Calculated properties

formula & case & method & remark & result \\
\hline
an O vacancy near the interface of amorphous La2O3 on amorphous SiO2 & 4.6 Å into the amorphous SiO2 from interface 2, at a site bonded to 2 Si & r²SCAN & one site in one model; one charge is only metastable; the same calculation in HSE06 missed its lab check & thermodynamic charge-state transition energy (0/-1) measured from the valence band top of amorphous La2O3 3.84 eV \\
O-vacancy defect near the interface of an amorphous La2O3 film on amorphous HfO2 & z = 2.2 Å into a-HfO2 (z = 0 at interface 2), bonding neighbors: 4 Hf & r²SCAN & one site in one model; the glass itself may hold the carrier; the same calculation in HSE06 missed its lab check & thermodynamic charge-state transition energy (0/-2) measured from the valence band top of amorphous La2O3 3.34 eV \\